Simulation summary

P42/nmc-phase ZrO2 (tetragonal) (clamped to the polar phase's (011) plane at 0% biaxial strain, in its own lowest orientation) was studied in HSE06 on r2SCAN+rVV10 geometries (remark: not checked against measurements), where its theoretical bandgap energy equals 5.75 eV.
BaZrO3 crystallizing in the ilmenite structure type (stress-free, space group R-3) was studied in HSE06 on r2SCAN+rVV10 geometries (remark: not checked against measurements; the ilmenite-type cell's phonons weren't tested), where its theoretical bandgap energy equals 5.91 eV.
Within HSE06 on r2SCAN+rVV10 geometries, an anatase cell of 8 TiO2 units with 1 In and 1 Sb occupying Ti positions (lowest arrangement found, stress-free, space group P1) (remark: not checked against measurements) is found to have a theoretical bandgap energy of 3.80 eV.
anatase TiO2 with 2 Ge for Ti in 8 formula units (one quasi-random cell, stress-free, space group C2/m) was studied in HSE06 on r2SCAN+rVV10 geometries (remark: not checked against measurements), where its theoretical bandgap energy equals 3.74 eV.
Within HSE06 on r2SCAN+rVV10 geometries, the P21/c monoclinic phase of HfO2 with Si dopants occupying 6.25% of cation sites (clamped to the polar phase's (001) plane at +2% biaxial strain, in its own lowest orientation, one quasi-random Hf30Si2O64 cell) (remark: not checked against measurements) is found to have a theoretical bandgap energy (counting any defect levels) of 5.90 eV.
wurtzite AlN doped with Zn on 6.25% of cation sites and charge-compensated by vacancies on 2.08% of the N sites (stress-free, one quasi-random Al45Zn3N47 cell) was studied in HSE06 (remark: this method missed its lab check), where its theoretical bandgap energy (counting any defect levels) equals 2.71 eV.
the antipolar Pbca phase of HfO2 (clamped to the polar phase's (101) plane at -2% biaxial strain, in its own lowest orientation) was studied in HSE06 on r2SCAN+rVV10 geometries (remark: not checked against measurements), where its theoretical bandgap energy equals 6.06 eV.
rutile TiO2 with 1 La for Ti and 1 V for Ti in 8 formula units (lowest arrangement found, stress-free, space group P1) was studied in HSE06 on r2SCAN+rVV10 geometries (remark: not checked against measurements; the rutile cell is partly reconstructed), where its theoretical bandgap energy equals 3.71 eV.
rutile-type TiO2 ((100) film strained 50% of the way to the lattice of SnO2, space group Pnn2) was studied in r2SCAN+rVV10 (remark: not checked against measurements), where its theoretical bandgap energy equals 2.39 eV.
Within LDA, rutile-phase TiO2 containing 1 Ca in place of Ti and 1 vacant O site per 12 formula units (lowest arrangement found, stress-free, space group Pm) (remark: not checked against measurements; the rutile cell is partly reconstructed; the rutile cell can't hold a distortion that may lower it) is found to have a theoretical bandgap energy of 2.03 eV.
antipolar orthorhombic (Pbca) Hf0.5Zr0.5O2 doped with 9.38 cat.% Co, charge-compensated by oxygen vacancies on 4.69% of the O sites (stress-free, one quasi-random Zr15Hf14Co3O61 cell) was studied in HSE06 on r2SCAN+rVV10 geometries (remark: not checked against measurements), where its theoretical bandgap energy (counting any defect levels) equals 4.25 eV.
Within HSE06 on r2SCAN+rVV10 geometries, Mg/Ti co-substituted wurtzite AlN with cation-site fractions of 4.17% Mg and 4.17% Ti (stress-free, one quasi-random Al44Mg2Ti2N48 cell) (remark: this method missed its lab check) is found to have a theoretical bandgap energy (counting any defect levels) of 4.39 eV.
o-Hf0.5Zr0.5O2 (Pca2₁, polar) ((001) film at -2% biaxial strain, one quasi-random Hf16Zr16O64 cell, lowest unconstrained path found for polarization reversal in 32 formula units) was studied in HSE06 on r2SCAN+rVV10 geometries, where its theoretical bandgap energy (at the transition state) equals 5.74 eV.
Within HSE06 on r2SCAN+rVV10 geometries, AlN (wurtzite), In content 25% of all cation sites, adjacent basal planes filled in turn by In (stress-free, Al36In12N48 cell, lowest unconstrained path found for polarization reversal in 48 formula units) is found to have a theoretical bandgap energy (at the transition state) of 2.45 eV.
Within HSE06, Hf0.5Zr0.5O2 in the monoclinic P21/c phase with cation-site fractions of 6.25% Y and 3.12% Ce and a compensating O-site vacancy fraction of 1.56% (stress-free, one quasi-random Zr15Hf14Y2CeO63 cell) (remark: not checked against measurements) is found to have a theoretical bandgap energy (counting any defect levels) of 3.93 eV.
B3-type AlN with cation-site occupancies of 12.5% Mg and 12.5% Sn (stress-free, one quasi-random Al36Mg6Sn6N48 cell) was studied in HSE06 on r2SCAN+rVV10 geometries (remark: this method missed its lab check), where its theoretical bandgap energy (counting any defect levels) equals 3.20 eV.
antipolar orthorhombic (Pbca) Hf0.5Zr0.5O2 with Sc on 6.25% of the cation sites and compensating vacancies on 1.56% of the O sites (clamped to the polar phase's (001) plane at +1% biaxial strain, in its own lowest orientation, one quasi-random Hf15Zr15Sc2O63 cell) was studied in HSE06 on r2SCAN+rVV10 geometries (remark: not checked against measurements), where its theoretical bandgap energy (counting any defect levels) equals 5.14 eV.
wurtzite AlN alloyed with Nd at 25% of the cation sites (stress-free, one quasi-random Al36Nd12N48 cell, uniform polarization reversal through the layered hexagonal structure) was studied in HSE06 on r2SCAN+rVV10 geometries (remark: 4f levels left out), where its theoretical bandgap energy (at the transition state) equals 2.36 eV.
Within HSE06, (Ge, Ti)-codoped t-ZrO2 (P42/nmc) with dopants on 3.12% and 3.12% of cation sites, respectively (stress-free, one quasi-random Zr30GeTiO64 cell) (remark: not checked against measurements) is found to have a theoretical bandgap energy (counting any defect levels) of 5.18 eV.
Within r2SCAN, zinc blende AlN with Mg on 4.17% of the cation sites and Si on 4.17% of the cation sites (stress-free, one quasi-random Al44Mg2Si2N48 cell) (remark: the same calculation in HSE06 missed its lab check) is found to have a theoretical bandgap energy (counting any defect levels) of 2.93 eV.
wurtzite Al0.75Sc0.25N alloyed with B at 4.17% of the cation sites (stress-free, one quasi-random Al34Sc12B2N48 cell) was studied in HSE06 (remark: this method missed its lab check), where its theoretical bandgap energy (counting any defect levels) equals 4.64 eV.
AlN:Y (4.17 cat%), layered hexagonal structure with the layers fixed flat (stress-free, one quasi-random Al46Y2N48 cell) was studied in LDA (remark: the same calculation in HSE06 missed its lab check), where its theoretical bandgap energy (counting any defect levels) equals 3.31 eV.
wurtzite AlN alloyed with Y at 25% of the cation sites (stress-free, one quasi-random Al36Y12N48 cell, lowest unconstrained path found for polarization reversal in 48 formula units) was studied in HSE06 on r2SCAN+rVV10 geometries, where its theoretical bandgap energy (at the transition state) equals 3.73 eV.
Within HSE06 on r2SCAN+rVV10 geometries, rutile TiO2 with 1 Ti replaced by Sc and 1 O by F in a supercell of 8 formula units (lowest arrangement found, stress-free, space group Imm2) (remark: not checked against measurements) is found to have a theoretical bandgap energy of 3.64 eV.